Relaxed structures from a DFT study of Te on As's site at the As core of the Frank partial of vacancy type in GaAs (F-43m)

They can include metastable forms and reference structures, such as a clean host or a free molecule. Learned potentials proposed many of the starting structures, and made any amorphous part.

The defect in the dipole's cell (As307Ga308Te, charge -1), relaxed in r2SCAN:
616
Lattice="21.3215 -21.2769 -1.8854 20.0624 21.2769 1.9412 0 0 16.0337" pbc="T T T"
As 23.97 -11.877 0.047
Ga 26.289 -11.043 0.027
As 26.293 -8.584 0.031
Ga 28.54 -7.616 0.006
As 33.068 -7.457 0.031
Ga 14.807 -7.378 0.05
Ga 7.855 -6.65 0.046
As 28.515 -5.207 0.021
As 14.836 -4.945 0.041
Ga 24.01 -4.544 0.04
As 7.898 -4.186 0.045
Ga 30.557 -3.881 0.033
As 35.277 -3.737 0.049
Ga 3.355 -2.953 0.025
As 24.107 -2.11 0.039
Ga 29.545 -1.699 0.034
Ga 26.368 -1.223 0.022
As 3.502 -0.469 0.017
As 37.702 -0.356 0.047
Ga 8.2 0.281 0.042
As 19.101 -18.344 0.088
Ga 21.489 -17.582 0.091
As 21.582 -15.118 0.069
Ga 23.941 -14.341 0.056
Ga 16.944 -14.098 0.074
As 17.001 -11.634 0.067
Ga 19.346 -10.947 0.062
Ga 12.427 -10.381 0.058
As 19.38 -8.497 0.06
As 12.436 -7.923 0.054
Ga 21.701 -7.753 0.051
Ga 35.271 -6.264 0.05
As 21.71 -5.308 0.052
Ga 17.184 -4.319 0.057
Ga 10.278 -3.733 0.083
Ga 37.635 -2.853 0.054
As 17.224 -1.9 0.058
Ga 19.544 -1.171 0.051
Ga 12.838 -0.587 0.211
Ga 15.011 2.146 0.227
Te 10.327 -1.18 0.73
As 12.668 1.772 0.854
Ga 9.469 7.566 1.788
As 7.35 6.189 1.942
As 14.094 7.656 1.924
As 9.531 10.026 1.876
As 16.307 11.027 1.949
Ga 11.683 11.33 1.911
Ga 27.455 -14.289 2.04
As 27.471 -11.786 2.042
Ga 29.685 -10.625 2.016
As 29.76 -8.161 2.031
Ga 25.153 -7.767 2.038
Ga 31.892 -6.787 2.039
As 25.155 -5.316 2.04
Ga 27.413 -4.387 2.025
As 31.888 -4.276 2.04
As 4.487 -3.838 2.035
Ga 6.869 -3.151 2.036
Ga 34.051 -2.937 2.045
As 27.734 -1.955 2.028
Ga 22.99 -1.248 2.042
As 34.059 -0.307 2.038
Ga 38.949 0.452 2.045
Ga 31.872 0.995 2.028
As 22.994 1.18 2.046
Ga 25.3 1.955 2.032
As 4.944 2.821 2.015
As 32.154 3.478 2.019
Ga 7.358 3.614 2.028
Ga 34.539 4.032 2.021
As 25.304 4.363 2.022
As 18.548 4.528 2.044
Ga 27.648 4.933 2.019
Ga 20.832 5.306 2.027
As 34.651 6.518 2.009
As 27.726 7.365 2.003
As 20.848 7.745 1.992
Ga 30.105 7.872 2.005
Ga 23.161 8.482 1.996
Ga 16.339 8.584 1.962
As 30.125 10.328 1.997
As 23.185 10.924 1.981
Ga 25.525 11.604 1.988
Ga 18.612 11.867 1.963
As 25.553 14.048 1.98
As 18.636 14.323 1.953
Ga 20.977 15.107 1.963
As 21.043 17.566 1.956
As 22.666 -18.407 2.105
Ga 17.933 -17.491 2.091
As 25.112 -15.144 2.07
As 18.061 -15.012 2.076
Ga 20.422 -14.278 2.074
As 20.48 -11.814 2.064
As 13.545 -11.327 2.056
Ga 22.816 -11.045 2.053
Ga 15.897 -10.71 2.069
As 22.844 -8.587 2.05
As 15.92 -8.259 2.066
As 8.969 -7.57 2.055
Ga 18.267 -7.617 2.062
Ga 11.342 -7.029 2.087
As 18.292 -5.18 2.063
As 11.371 -4.585 2.125
Ga 20.606 -4.45 2.056
Ga 13.759 -4.126 2.073
As 20.681 -2.014 2.052
As 13.827 -1.732 2.143
Ga 16.169 -1.088 2.112
As 7.013 -0.623 2.066
Ga 4.713 0.322 2.053
As 16.284 1.312 2.107
Ga 18.54 2.098 2.07
Ga 14.004 5.261 2.125
As 11.578 4.744 2.533
As 12.759 1.5 3.373
As 10.85 6.881 3.661
Ga 12.897 8.277 3.906
As 12.89 10.711 3.923
As 15.146 14.249 3.942
As 17.499 17.598 3.947
As 19.967 20.878 3.939
Ga 26.273 -11.038 4.046
As 26.282 -8.578 4.047
Ga 28.514 -7.583 4.027
As 33.073 -7.47 4.041
As 28.499 -5.184 4.038
Ga 24.016 -4.545 4.046
Ga 30.554 -3.879 4.042
As 35.275 -3.738 4.047
Ga 3.34 -2.962 4.033
As 24.11 -2.111 4.046
Ga 29.543 -1.697 4.018
Ga 26.372 -1.228 4.04
As 3.44 -0.476 4.028
As 37.7 -0.355 4.046
Ga 1.122 0.398 4.01
As 30.534 0.5 4.037
Ga 35.354 0.514 4.031
As 26.403 1.152 4.045
Ga 15.049 2.106 4.035
As 8.552 2.603 4.039
As 35.613 3.045 4.028
Ga 3.738 3.655 4
As 28.737 4.121 4.042
As 21.921 4.455 4.038
Ga 31.124 4.484 4.036
Ga 24.225 5.195 4.043
Ga 17.435 5.345 4.046
As 31.211 6.941 4.015
Ga 33.574 7.489 4.012
As 24.273 7.624 4
As 17.44 7.779 3.986
Ga 26.612 8.279 3.987
Ga 19.735 8.586 3.997
As 26.641 10.71 3.986
As 19.747 11.034 3.974
Ga 29.015 11.253 4.001
Ga 15.129 11.77 3.951
Ga 22.073 11.797 3.982
As 22.114 14.252 3.973
Ga 24.467 14.968 3.985
Ga 17.464 15.129 3.955
Ga 19.869 18.4 3.955
As 19.096 -18.343 4.101
Ga 21.484 -17.58 4.107
As 21.575 -15.117 4.084
Ga 23.931 -14.338 4.075
Ga 16.944 -14.106 4.078
As 23.958 -11.873 4.063
As 17.002 -11.641 4.068
Ga 19.348 -10.949 4.068
Ga 12.447 -10.415 4.067
As 19.383 -8.5 4.063
As 12.469 -7.975 4.065
Ga 21.705 -7.755 4.056
Ga 14.825 -7.375 4.089
Ga 7.864 -6.628 4.054
Ga 35.272 -6.266 4.056
As 21.715 -5.31 4.055
As 14.855 -4.94 4.105
Ga 17.202 -4.331 4.083
As 7.903 -4.154 4.054
Ga 37.632 -2.851 4.06
As 17.293 -1.913 4.101
Ga 19.593 -1.167 4.072
Ga 12.709 -0.785 4.135
Ga 8.229 0.095 4.134
As 19.577 1.264 4.099
Ga 21.871 2.021 4.054
As 15.175 4.501 4.087
Ga 10.277 -3.641 4.17
Ga 11.03 3.084 4.243
As 10.35 -1.226 4.811
Ga 28.616 1.831 4.799
Ga 9.559 7.319 5.789
As 9.597 9.872 5.832
As 7.347 6.139 5.9
As 13.994 7.521 5.938
Ga 11.683 11.307 5.925
Ga 27.494 -14.315 6.046
As 27.487 -11.806 6.034
Ga 29.715 -10.67 5.956
As 29.773 -8.19 6.003
Ga 31.89 -6.785 6.037
Ga 27.409 -4.378 6.046
As 31.888 -4.271 6.046
As 4.47 -3.847 6.041
As 27.747 -1.949 6.045
As 34.125 -0.337 6.047
Ga 4.655 0.332 6.032
Ga 31.934 0.873 6.038
Ga 25.23 1.915 6.041
As 4.946 2.817 5.998
As 32.152 3.413 6.028
Ga 7.38 3.583 6.02
Ga 34.525 4.021 6.03
As 25.347 4.344 6.029
Ga 27.674 5.064 6.025
Ga 20.81 5.293 6.042
As 34.649 6.508 6.017
As 27.711 7.46 6.011
As 20.859 7.736 5.998
Ga 30.107 7.886 6.015
Ga 16.248 8.513 5.979
Ga 23.17 8.484 6.002
As 30.135 10.336 6.007
As 23.189 10.925 5.989
As 16.28 10.977 5.961
Ga 25.534 11.59 5.996
Ga 18.589 11.842 5.974
As 25.565 14.042 5.989
As 18.621 14.304 5.963
Ga 20.963 15.094 5.973
As 21.03 17.556 5.964
As 22.682 -18.406 6.111
Ga 17.929 -17.488 6.102
As 25.132 -15.147 6.071
As 18.056 -15.008 6.089
Ga 20.416 -14.274 6.086
As 20.474 -11.81 6.077
As 13.549 -11.342 6.075
Ga 22.809 -11.04 6.068
Ga 15.904 -10.735 6.077
As 22.838 -8.582 6.064
As 15.938 -8.294 6.076
Ga 25.147 -7.76 6.052
As 8.975 -7.567 6.06
Ga 18.278 -7.633 6.074
Ga 11.364 -7.091 6.073
As 25.151 -5.31 6.054
As 18.309 -5.201 6.078
As 11.412 -4.665 6.08
Ga 20.617 -4.463 6.066
Ga 13.745 -4.003 6.101
Ga 6.845 -3.164 6.066
Ga 34.068 -2.951 6.054
As 20.697 -2.03 6.073
Ga 22.998 -1.259 6.058
Ga 16.199 -1.036 6.095
As 6.918 -0.637 6.083
Ga 38.932 0.453 6.059
As 22.955 1.168 6.053
As 16.061 1.368 6.143
Ga 18.393 2.106 6.084
As 18.512 4.534 6.07
Ga 13.895 5.07 6.071
As 13.845 -1.556 6.157
As 12.111 3.424 6.376
Ga 28.616 1.831 7.272
As 10.376 -1.203 7.376
As 10.708 6.848 7.841
Ga 12.826 8.194 7.934
As 12.872 10.658 7.934
Ga 26.288 -11.042 8.043
As 26.291 -8.583 8.048
Ga 28.538 -7.616 8.023
As 33.068 -7.458 8.048
As 28.512 -5.207 8.038
Ga 10.295 -3.63 8.003
Ga 3.341 -2.956 8.042
Ga 29.545 -1.699 8.049
Ga 26.371 -1.223 8.044
As 3.447 -0.471 8.04
Ga 8.31 0.162 8
Ga 1.129 0.399 8.022
As 30.534 0.5 8.037
As 26.405 1.156 8.036
As 8.585 2.8 8.048
As 35.611 3.045 8.038
Ga 3.765 3.653 8.004
As 28.736 4.125 8.012
As 21.928 4.452 8.04
Ga 31.124 4.482 8.018
Ga 24.229 5.195 8.015
As 31.212 6.938 8.017
Ga 33.576 7.48 8.022
As 24.272 7.624 8.012
As 17.448 7.779 7.98
Ga 26.611 8.278 8.032
Ga 19.741 8.584 7.991
As 26.641 10.71 8.011
As 19.748 11.032 7.979
Ga 29.014 11.254 8.008
Ga 15.107 11.753 7.956
Ga 22.073 11.795 7.989
As 15.136 14.24 7.95
As 22.11 14.248 7.979
Ga 24.462 14.963 7.987
Ga 17.456 15.124 7.963
As 17.492 17.596 7.954
Ga 19.862 18.4 7.964
As 19.95 20.878 7.958
As 19.101 -18.343 8.107
Ga 21.489 -17.582 8.109
As 21.581 -15.117 8.088
Ga 23.94 -14.341 8.076
Ga 16.944 -14.1 8.095
As 23.968 -11.876 8.066
As 17.002 -11.636 8.09
Ga 19.347 -10.948 8.084
Ga 12.438 -10.423 8.081
As 19.382 -8.499 8.084
As 12.464 -7.983 8.08
Ga 21.702 -7.753 8.072
Ga 14.823 -7.391 8.068
Ga 7.87 -6.629 8.063
Ga 35.27 -6.264 8.067
As 21.712 -5.308 8.076
As 14.861 -4.962 8.068
Ga 24.012 -4.544 8.061
Ga 17.202 -4.331 8.078
As 7.92 -4.162 8.057
Ga 30.556 -3.882 8.051
As 35.275 -3.737 8.066
Ga 37.632 -2.852 8.073
As 24.111 -2.11 8.065
As 17.28 -1.914 8.091
Ga 19.583 -1.173 8.078
As 37.699 -0.356 8.071
Ga 35.353 0.514 8.064
As 19.579 1.259 8.055
Ga 21.872 2.018 8.056
As 15.113 4.517 8.115
Ga 17.387 5.348 8.078
Ga 12.691 -0.608 8.157
Ga 14.953 2.111 8.245
Ga 10.729 4.327 8.16
As 12.608 1.735 8.923
Ga 9.472 7.561 9.797
As 14.093 7.655 9.938
As 9.533 10.023 9.89
Ga 11.683 11.328 9.927
Ga 27.461 -14.292 10.047
Ga 29.686 -10.626 10.029
As 29.761 -8.162 10.046
Ga 11.338 -7.013 10.049
As 11.358 -4.577 10.042
Ga 27.414 -4.387 10.044
As 4.491 -3.837 10.041
Ga 6.875 -3.143 10.049
As 27.735 -1.956 10.05
As 7.047 -0.629 10.024
Ga 4.749 0.318 10.01
Ga 31.871 0.994 10.047
Ga 25.299 1.954 10.049
As 4.959 2.819 10.021
As 32.154 3.477 10.038
Ga 7.384 3.596 10.037
Ga 34.539 4.031 10.042
As 25.303 4.361 10.039
Ga 27.647 4.93 10.036
Ga 20.829 5.306 10.041
As 7.358 6.179 9.951
As 34.651 6.515 10.034
As 27.725 7.362 10.02
As 20.848 7.745 10.008
Ga 30.102 7.867 10.022
Ga 23.161 8.484 10.012
Ga 16.337 8.583 9.978
As 30.126 10.322 10.014
As 23.188 10.927 9.997
As 16.306 11.025 9.965
Ga 25.528 11.61 10.003
Ga 18.61 11.865 9.979
As 25.565 14.056 9.993
As 18.632 14.321 9.97
Ga 20.972 15.104 9.98
As 21.033 17.562 9.971
As 22.677 -18.409 10.118
Ga 17.934 -17.491 10.11
As 25.118 -15.151 10.084
As 18.061 -15.012 10.097
Ga 20.423 -14.278 10.094
As 20.48 -11.815 10.085
As 27.473 -11.789 10.055
As 13.545 -11.328 10.094
Ga 22.816 -11.046 10.073
Ga 15.897 -10.708 10.092
As 22.844 -8.588 10.071
As 15.92 -8.258 10.095
Ga 25.153 -7.768 10.057
As 8.968 -7.567 10.068
Ga 18.266 -7.617 10.087
Ga 31.892 -6.787 10.056
As 25.155 -5.317 10.06
As 18.291 -5.18 10.095
Ga 20.605 -4.451 10.08
As 31.888 -4.276 10.056
Ga 13.74 -4.11 10.067
Ga 34.051 -2.937 10.063
As 20.683 -2.014 10.09
As 13.79 -1.718 10.079
Ga 22.991 -1.249 10.071
Ga 16.134 -1.086 10.084
As 34.059 -0.307 10.058
Ga 38.949 0.453 10.071
As 22.994 1.179 10.062
As 16.273 1.312 10.111
Ga 18.529 2.097 10.078
As 18.543 4.527 10.059
Ga 13.997 5.26 10.14
As 11.576 4.742 10.549
As 10.315 -1.233 11.3
As 12.781 1.511 11.428
As 10.85 6.881 11.675
Ga 12.897 8.276 11.92
As 12.89 10.71 11.939
Ga 28.516 -7.584 12.044
Ga 10.24 -3.533 12.005
Ga 3.359 -2.957 12.045
Ga 29.544 -1.697 12.035
Ga 12.57 -0.813 12.026
As 3.505 -0.474 12.029
Ga 8.365 0.057 12.05
Ga 1.166 0.393 12.025
Ga 15.062 2.123 12.047
As 35.614 3.045 12.049
Ga 3.751 3.645 12.008
As 31.211 6.941 12.033
Ga 33.574 7.489 12.039
As 24.272 7.624 12.017
As 17.443 7.785 12.002
Ga 26.611 8.279 12.003
Ga 19.738 8.59 12.014
As 26.64 10.71 12.001
As 19.749 11.037 11.991
Ga 29.013 11.257 12.013
Ga 15.129 11.77 11.967
Ga 22.075 11.799 11.999
As 15.146 14.249 11.959
As 22.116 14.254 11.987
Ga 24.469 14.972 11.996
Ga 17.464 15.13 11.972
As 17.5 17.599 11.964
Ga 19.87 18.4 11.975
As 19.967 20.878 11.971
As 19.103 -18.344 12.117
Ga 21.492 -17.585 12.121
As 21.58 -15.12 12.1
Ga 23.937 -14.343 12.089
Ga 16.943 -14.104 12.098
As 23.962 -11.877 12.079
As 17.001 -11.639 12.09
Ga 26.276 -11.041 12.06
Ga 19.347 -10.948 12.088
Ga 12.434 -10.373 12.087
As 26.284 -8.581 12.063
As 19.381 -8.499 12.086
As 12.441 -7.92 12.076
Ga 21.704 -7.755 12.076
As 33.074 -7.471 12.058
Ga 14.805 -7.352 12.104
Ga 7.857 -6.626 12.069
Ga 35.273 -6.266 12.073
As 21.714 -5.31 12.078
As 28.502 -5.185 12.056
As 14.822 -4.915 12.119
Ga 24.014 -4.546 12.066
Ga 17.174 -4.318 12.1
As 7.894 -4.165 12.064
Ga 30.556 -3.879 12.059
As 35.277 -3.738 12.065
Ga 37.634 -2.852 12.078
As 24.109 -2.112 12.071
As 17.23 -1.899 12.109
Ga 19.547 -1.165 12.09
Ga 26.371 -1.229 12.062
As 37.701 -0.355 12.069
As 30.533 0.501 12.055
Ga 35.354 0.514 12.052
As 26.401 1.152 12.063
As 19.569 1.265 12.109
Ga 21.865 2.018 12.067
As 8.56 2.596 12.05
As 28.736 4.121 12.059
As 15.182 4.516 12.1
As 21.918 4.453 12.053
Ga 31.123 4.484 12.054
Ga 24.222 5.194 12.059
Ga 17.44 5.354 12.062
Ga 11.032 3.085 12.26
Ga 28.614 1.831 12.817
Ga 9.559 7.323 13.797
As 9.598 9.875 13.847
As 7.349 6.145 13.913
Ga 11.684 11.308 13.941
Ga 29.716 -10.671 13.973
As 29.775 -8.191 14.02
As 11.336 -4.517 14.041
Ga 4.753 0.313 14.036
As 4.96 2.811 14.011
As 32.151 3.414 14.046
Ga 7.378 3.593 14.011
Ga 34.524 4.023 14.05
As 25.345 4.344 14.045
Ga 27.673 5.067 14.041
As 34.649 6.51 14.042
As 13.996 7.525 13.955
As 27.712 7.463 14.028
As 20.86 7.736 14.014
Ga 30.107 7.892 14.03
Ga 16.251 8.518 13.996
Ga 23.17 8.484 14.019
As 30.132 10.343 14.022
As 23.188 10.924 14.005
As 16.282 10.981 13.978
Ga 25.532 11.59 14.011
Ga 18.591 11.846 13.991
As 25.561 14.04 14
As 18.626 14.308 13.979
Ga 20.97 15.099 13.988
As 21.043 17.561 13.98
As 22.688 -18.408 14.127
Ga 17.932 -17.489 14.117
As 25.136 -15.152 14.087
As 18.058 -15.009 14.105
Ga 20.419 -14.276 14.101
Ga 27.494 -14.314 14.06
As 20.477 -11.813 14.093
As 27.488 -11.806 14.051
As 13.539 -11.316 14.091
Ga 22.812 -11.043 14.083
Ga 15.897 -10.723 14.093
As 22.841 -8.584 14.08
As 15.924 -8.279 14.089
Ga 25.15 -7.763 14.068
As 8.969 -7.558 14.074
Ga 18.267 -7.624 14.09
Ga 11.333 -6.976 14.076
Ga 31.891 -6.785 14.054
As 25.154 -5.312 14.071
As 18.291 -5.191 14.092
Ga 20.603 -4.46 14.082
Ga 27.411 -4.379 14.063
As 31.89 -4.272 14.063
Ga 13.698 -3.974 14.117
As 4.49 -3.836 14.059
Ga 6.875 -3.163 14.076
Ga 34.069 -2.952 14.07
As 20.67 -2.026 14.085
As 27.749 -1.95 14.062
As 13.7 -1.525 14.121
Ga 22.978 -1.258 14.073
Ga 16.091 -1.028 14.096
As 7.058 -0.642 14.063
As 34.122 -0.337 14.065
Ga 38.95 0.452 14.075
Ga 31.932 0.874 14.055
As 22.949 1.169 14.068
Ga 25.226 1.915 14.057
Ga 18.397 2.105 14.098
As 18.514 4.534 14.085
Ga 13.907 5.075 14.09
Ga 20.812 5.292 14.058
As 16.065 1.377 14.153
As 12.112 3.438 14.4
Ga 28.614 1.833 15.289
As 10.701 6.866 15.859
Ga 1.164 0.394 16.033
Ga 3.77 3.646 16.016
As 28.736 4.127 16.028
Ga 31.124 4.485 16.034
Ga 24.23 5.195 16.032
As 31.21 6.943 16.033
Ga 33.571 7.497 16.039
As 24.273 7.626 16.029
As 17.456 7.792 15.997
Ga 12.83 8.199 15.952
Ga 26.613 8.282 16.048
Ga 19.748 8.593 16.008
As 12.873 10.662 15.951
As 26.643 10.715 16.027
As 19.753 11.039 15.996
Ga 29.017 11.263 16.024
Ga 15.109 11.756 15.973
Ga 22.077 11.801 16.005
As 15.139 14.242 15.967
As 22.117 14.255 15.995
Ga 24.47 14.97 16
Ga 17.46 15.127 15.979
As 17.5 17.598 15.971
Ga 19.874 18.4 15.98
As 19.978 20.878 15.97
As 30.532 0.501 16.054
Ga 35.355 0.513 16.077
As 26.402 1.157 16.051
As 19.575 1.26 16.073
Ga 21.87 2.017 16.074
As 8.562 2.851 16.068
As 35.613 3.044 16.054
As 15.137 4.545 16.133
As 21.928 4.452 16.057
Ga 17.407 5.365 16.095
Ga 10.739 4.362 16.178
